Computed values

At the vdW-DF-C09 level, tetragonal cobalt palladium silicide Co₂PdSi₂ (space group P4/mbm, No. 127) shows an electronic density of states near the Fermi level (within about 0.2 eV) of 0.541 states/eV per atom.
At the DFT (PBEsol) level, the tetragonal intermetallic Y₃Co₂Zn(110) surface (space group P4/mmm, No. 123) (7.1 Å thick) shows an electronic density of states near the Fermi level (within about 0.2 eV) of 0.872 states/eV per atom and a highest spin magnetic moment among all atomic sites of 0.000 Bohr magnetons.